Computed values

crystal & space group & theory & remark & relative energy (anatase structure taken as zero) [meV atom⁻¹] \\
\hline
orthorhombic silicon dioxide & Pnma & MACE-MPA-0 (machine-learned potential) & - & -71.05 \\
rutile titania & P4$_{2}$/mnm & WC & doubtful: it includes the strain energy of another functional's geometry & 11.43 \\